Calculated properties

Au (110) [Fm-3m] on top of Cu2CdSiS4 (010) [Pmn21] was studied in r2SCAN+rVV10 (remark: this method failed a lab check: work of separation), where its ideal work of separation (W_sep) equals 0.903 J/m2.